Within MACE-MPA-0 (machine-learned potential), Hf3S2Se2Te4Zr (Cm) (remark: doubtful: it includes the strain energy of another functional's geometry) is found to have an energy of mixing from Hf3ZrSe4Te4 and Hf3ZrS4Te4 in the Cm structure of -2.055 meV/atom.